Simulation summary

According to harmonic transition-state theory on optB88-vdW//rev-vdW-DF2, Si2Cl6* → 2 SiCl3* over Cl-covered, Si-terminated NiSi2(111) at an Cl density of 7.8 nm⁻² (supercell area of 1.15 nm²) (remark: the same calculation in rev-vdW-DF2 missed its lab check on clean surfaces' barriers; only an estimate, as no saddle converged; may be too fast, as any rise to the separated fragments isn't counted) has a log10 of the forward rate constant in s⁻¹ (200 °C) of -17.4, a log10 of the forward rate constant in s⁻¹ (300 °C) of -11.8, a log10 of the forward rate constant in s⁻¹ (400 °C) of -7.9 and a log10 of the reaction probability per collision from the gas (300 °C, if the layer doesn't block it) of -24.7.
At the harmonic transition-state theory on r²SCAN+rVV10//rev-vdW-DF2 level, the reaction N2H4* → 2 NH2* on Ir(211) precovered with 1.6 hfac per nm² (1.82 nm² cell, hfac: hexafluoroacetylacetonate) (remark: the same calculation in rev-vdW-DF2 missed its lab check on clean surfaces' barriers) shows a log10 of the forward rate constant in s⁻¹ (200 °C) of 10.3, a log10 of the forward rate constant in s⁻¹ (300 °C) of 10.8, a log10 of the forward rate constant in s⁻¹ (400 °C) of 11.2 and a log10 of the backward rate constant in s⁻¹ (300 °C, per site at unit coverages) of -7.4.
At the harmonic transition-state theory on optB88-vdW//rev-vdW-DF2 level, the reaction Ru(C2H5)Cp(CO)2* → RuCp(CO)2* + C2H5* on Ru(10-15) precovered with 8.9 NH per nm² (supercell area of 1.69 nm²) (remark: the same calculation in rev-vdW-DF2 missed its lab check on clean surfaces' barriers; may be too fast, as any rise to the separated fragments isn't counted) shows a log10 of the forward rate constant in s⁻¹ (200 °C) of -4.3, a log10 of the forward rate constant in s⁻¹ (300 °C) of -1.3, a log10 of the forward rate constant in s⁻¹ (400 °C) of 0.8 and a log10 of the reaction probability per collision from the gas (300 °C, if the layer doesn't block it) of -7.9.
At the harmonic transition-state theory on rev-vdW-DF2 level, the dissociation of surface-bound SiI2N(C(CH3)(NCH3))(CH3) into surface-bound N,N'-dimethylacetamidinate (Me-amd) and SiI2 on Ni/Si-terminated NiSi(010) (axes b < a < c) (Me-amd: N,N'-dimethylacetamidinate) (remark: this method missed its lab check on barriers) shows a log10 of the forward rate constant in s⁻¹ (200 °C) of 3.0, a log10 of the forward rate constant in s⁻¹ (300 °C) of 4.8, a log10 of the forward rate constant in s⁻¹ (400 °C) of 6.1 and a log10 of the backward rate constant in s⁻¹ (300 °C, per site at unit coverages) of -3.2.
According to harmonic transition-state theory on RPBE//rev-vdW-DF2, the reaction Si(CH3)2(N(C(CH3)(NCH(CH3)2))(CH(CH3)2))* → iPr-amd* + Si(CH3)2* on Co(0001) (iPr-amd: N,N'-diisopropylacetamidinate) has a log10 of the forward rate constant in s⁻¹ (200 °C) of 5.3, a log10 of the forward rate constant in s⁻¹ (300 °C) of 6.6, a log10 of the forward rate constant in s⁻¹ (400 °C) of 7.6 and a log10 of the backward rate constant in s⁻¹ (300 °C, per site at unit coverages) of -0.1.
According to harmonic transition-state theory on RPBE//rev-vdW-DF2, the dissociation of SiH3N(CH3)2* into N(CH3)2* and SiH3* on the Si-terminated TaSi2(10-12) slab precovered by CH3 at 7.9 per nm² (supercell area of 1.53 nm²) (remark: the surface itself rearranges; an adsorbed state may be short-lived; it may split as it lands; the layer has a lower arrangement that the search missed; the saddle has no imaginary mode on a rigid slab; the layer rearranges into a higher form than its reference, and a lower one may exist; may be too fast, as any rise to the separated fragments isn't counted; the reactant is unbound in this method, so this means little) has a log10 of the forward rate constant in s⁻¹ (200 °C) of -19.0, a log10 of the forward rate constant in s⁻¹ (300 °C) of -14.1 and a log10 of the forward rate constant in s⁻¹ (400 °C) of -10.6.
According to harmonic transition-state theory on rev-vdW-DF2, Rh(CH2CHCH2)3(ads) → Rh(CH2CHCH2)2(CH2CHCH)(ads) + H(ads) on Rh(111) at an O precoverage of 10.2 nm⁻² (supercell area of 1.57 nm²) (remark: this method missed its lab check on clean surfaces' barriers; an adsorbed state may be short-lived; may be too fast, as any rise to the separated fragments isn't counted) has a log10 of the forward rate constant in s⁻¹ (200 °C) of 6.5, a log10 of the forward rate constant in s⁻¹ (300 °C) of 7.7 and a log10 of the forward rate constant in s⁻¹ (400 °C) of 8.4.
At the harmonic transition-state theory on rev-vdW-DF2 level, PF2(a) → PF(a) + F(a) on CoSi2(110)-Co/Si (remark: this method missed its lab check on barriers) shows a log10 of the forward rate constant in s⁻¹ (200 °C) of 7.2, a log10 of the forward rate constant in s⁻¹ (300 °C) of 8.3, a log10 of the forward rate constant in s⁻¹ (400 °C) of 9.0 and a log10 of the backward rate constant in s⁻¹ (300 °C, per site at unit coverages) of 2.3.
At the harmonic transition-state theory on RPBE//rev-vdW-DF2 level, the reaction SiH3Cl* → SiH2Cl* + H* on Si-terminated tetragonal MoSi2(112) precovered with 1.8 C6H6 per nm² (1.65 nm² cell) (remark: DFT didn't follow the whole path; the reactant is unbound in this method, so this means little) shows a log10 of the forward rate constant in s⁻¹ (200 °C) of 7.2, a log10 of the forward rate constant in s⁻¹ (300 °C) of 7.9 and a log10 of the forward rate constant in s⁻¹ (400 °C) of 8.4.
According to harmonic transition-state theory on optB88-vdW//rev-vdW-DF2, decomposition of adsorbed HCOOH to adsorbed HCO and adsorbed OH on Mo(110) with 6.2 preadsorbed O atoms per nm² (supercell area of 1.12 nm²) (remark: the same calculation in rev-vdW-DF2 missed its lab check on clean surfaces' barriers; the layer rearranges into a higher form than its reference, and a lower one may exist) has a log10 of the forward rate constant in s⁻¹ (200 °C) of 10.4, a log10 of the forward rate constant in s⁻¹ (300 °C) of 11.0, a log10 of the forward rate constant in s⁻¹ (400 °C) of 11.3 and a log10 of the backward rate constant in s⁻¹ (300 °C, per site at unit coverages) of -1.1.
At the harmonic transition-state theory on optB88-vdW//rev-vdW-DF2 level, the dissociation step *CCHCHCC → *CHCHC + *C2 on the (0001) facet of Ti5Si3 terminated by both Si and Ti (remark: the same calculation in rev-vdW-DF2 missed its lab check on barriers; the program warned about an electronic state) shows a log10 of the forward rate constant in s⁻¹ (200 °C) of 2.3, a log10 of the forward rate constant in s⁻¹ (300 °C) of 4.2 and a log10 of the forward rate constant in s⁻¹ (400 °C) of 5.5.
At the harmonic transition-state theory on RPBE//rev-vdW-DF2 level, the reaction (MeCp)* → cyclo[C(CH2)CHCHCHCH]* + H* on Hf/N-terminated HfN(100) shows a log10 of the forward rate constant in s⁻¹ (200 °C) of 0.1, a log10 of the forward rate constant in s⁻¹ (300 °C) of 2.2, a log10 of the forward rate constant in s⁻¹ (400 °C) of 3.7 and a log10 of the backward rate constant in s⁻¹ (300 °C, per site at unit coverages) of -1.4.
According to harmonic transition-state theory on r²SCAN+rVV10//rev-vdW-DF2, the reaction Ru(Me-amd)2(CO)2* → Ru(Me-amd)2(CO)* + CO* on Al-terminated RuAl(100) precovered with 2.5 CH3 per nm² (1.61 nm² cell, Me-amd: N,N'-dimethylacetamidinate) (remark: the same calculation in rev-vdW-DF2 missed its lab check on clean surfaces' barriers; the barrier may be far too high, as the path may not begin at the reactant's lowest pose; the saddle has no imaginary mode on a rigid slab; DFT didn't follow the whole path; may be too fast, as any rise to the separated fragments isn't counted) has a log10 of the forward rate constant in s⁻¹ (200 °C) of 0.8, a log10 of the forward rate constant in s⁻¹ (300 °C) of 2.8 and a log10 of the forward rate constant in s⁻¹ (400 °C) of 4.3.
According to harmonic transition-state theory on optB88-vdW//rev-vdW-DF2, SiHI2* → SiHI* + I* on the Si/Ti-terminated C54-TiSi2(131) surface (lattice parameters a < b < c) (remark: the same calculation in rev-vdW-DF2 missed its lab check on barriers) has a log10 of the forward rate constant in s⁻¹ (200 °C) of 12.4, a log10 of the forward rate constant in s⁻¹ (300 °C) of 12.4, a log10 of the forward rate constant in s⁻¹ (400 °C) of 12.5 and a log10 of the backward rate constant in s⁻¹ (300 °C, per site at unit coverages) of 6.1.
According to harmonic transition-state theory on rev-vdW-DF2, SiHCl3* → SiHCl2* + Cl* on δ-Ni2Si(100) (axes b < a < c), Ni termination, 22.9 Ni per nm² precoverage (supercell area of 1.05 nm²) (remark: this method missed its lab check on clean surfaces' barriers; an adsorbed state may be short-lived; it may split as it lands; the saddle is mainly another motion than the bond's breaking) has a log10 of the forward rate constant in s⁻¹ (200 °C) of 10.0, a log10 of the forward rate constant in s⁻¹ (300 °C) of 10.4 and a log10 of the forward rate constant in s⁻¹ (400 °C) of 10.7.
At the harmonic transition-state theory on optB88-vdW//rev-vdW-DF2 level, the splitting of adsorbed SiBrCH3 into adsorbed SiCH3 and one bromine adatom on the silicon-terminated (210) face of HfSi (axis lengths b < c < a) (remark: the same calculation in rev-vdW-DF2 missed its lab check on barriers; only an estimate, as no saddle converged) shows a log10 of the forward rate constant in s⁻¹ (200 °C) of 12.1, a log10 of the forward rate constant in s⁻¹ (300 °C) of 12.2, a log10 of the forward rate constant in s⁻¹ (400 °C) of 12.3 and a log10 of the backward rate constant in s⁻¹ (300 °C, per site at unit coverages) of 12.7.
According to harmonic transition-state theory on rev-vdW-DF2, I elimination from adsorbed SiFI to adsorbed SiF on Si-terminated ZrSi2(021) (lattice axes c < a < b) (remark: this method missed its lab check on barriers) has a log10 of the forward rate constant in s⁻¹ (200 °C) of 10.5, a log10 of the forward rate constant in s⁻¹ (300 °C) of 10.8, a log10 of the forward rate constant in s⁻¹ (400 °C) of 11.1 and a log10 of the backward rate constant in s⁻¹ (300 °C, per site at unit coverages) of 2.4.
According to harmonic transition-state theory on r²SCAN+rVV10//rev-vdW-DF2, the reaction Zr(C2H4)Cp2Cl* → ZrCp2Cl* + C2H4* on Al-terminated D023-ZrAl3(110) (remark: the same calculation in rev-vdW-DF2 missed its lab check on barriers; a lower path, on which other bonds change too, may exist; the barrier may be far too high, as the path may not begin at the reactant's lowest pose) has a log10 of the forward rate constant in s⁻¹ (200 °C) of 5.1, a log10 of the forward rate constant in s⁻¹ (300 °C) of 6.3, a log10 of the forward rate constant in s⁻¹ (400 °C) of 7.2 and a log10 of the backward rate constant in s⁻¹ (300 °C, per site at unit coverages) of 2.2.
At the harmonic transition-state theory on rev-vdW-DF2 level, the step AlH3Cl* + Cu* -> AlH2Cl* + CuH* over Al/Cu-terminated θ CuAl2(101) (remark: this method missed its lab check on barriers; the saddle is only one stage's, and another may be higher; DFT didn't follow the whole path) shows a log10 of the forward rate constant in s⁻¹ (200 °C, per site at unit coverages) of 10.0, a log10 of the forward rate constant in s⁻¹ (300 °C, per site at unit coverages) of 10.5, a log10 of the forward rate constant in s⁻¹ (400 °C, per site at unit coverages) of 10.8 and a log10 of the backward rate constant in s⁻¹ (300 °C, per site at unit coverages) of 8.4.
At the harmonic transition-state theory on r²SCAN+rVV10//rev-vdW-DF2 level, the reaction Al(N(CH3)2)3I* → Al(N(CH3)2)2I* + N(CH3)2* on Al/Cu-terminated η2-CuAl(001) (axes b < c < a) (remark: the same calculation in rev-vdW-DF2 missed its lab check on barriers; DFT didn't follow the whole path) shows a log10 of the forward rate constant in s⁻¹ (200 °C) of 3.5, a log10 of the forward rate constant in s⁻¹ (300 °C) of 5.2, a log10 of the forward rate constant in s⁻¹ (400 °C) of 6.4 and a log10 of the backward rate constant in s⁻¹ (300 °C, per site at unit coverages) of 4.0.
According to harmonic transition-state theory on optB88-vdW//rev-vdW-DF2, the reaction Co(tmeda)Cl2* → CoCl2* + tmeda* on Co/Si-terminated CoSi(100) precovered with 20.5 Co per nm² (1.56 nm² cell, tmeda: tetramethylethylenediamine) (remark: the same calculation in rev-vdW-DF2 missed its lab check on clean surfaces' barriers; an adsorbed state may be short-lived; it may split as it lands; only an estimate, as no saddle converged; may be too fast, as any rise to the separated fragments isn't counted) has a log10 of the forward rate constant in s⁻¹ (200 °C) of 11.9, a log10 of the forward rate constant in s⁻¹ (300 °C) of 12.3 and a log10 of the forward rate constant in s⁻¹ (400 °C) of 12.6.
At the harmonic transition-state theory on rev-vdW-DF2 level, the reaction AlCpI* → AlI* + (Cp)* on Al/Ir-terminated IrAl(110) (remark: this method missed its lab check on barriers; an adsorbate's ring lies on the surface, and has nearly left its metal; DFT didn't follow the whole path) shows a log10 of the forward rate constant in s⁻¹ (200 °C) of 4.9, a log10 of the forward rate constant in s⁻¹ (300 °C) of 6.6 and a log10 of the forward rate constant in s⁻¹ (400 °C) of 7.8.